DFT results

* CHCHCCHCH/Ir(100) adsorption system: optB88-vdW//rev-vdW-DF2 (remark: the same calculation in rev-vdW-DF2 missed its lab check) formation energy relative to CH$_4$(g) and H$_2$(g) 3.17 eV
* O vacancy near the o-Hf$_{0.5}$Zr$_{0.5}$O$_2$(100)/a-Al$_2$O$_3$ interface, 3.4 Å into the amorphous Al2O3 from interface 1, at a site bonded to 3 Al, Fermi level at the VBM of orthorhombic Hf0.5Zr0.5O2, against O2 molecules: HISS (remark: one site in one model; not checked against measurements) E$_{form}$(q = +1) 1.77 eV, E$_{form}$(q = 0) 6.45 eV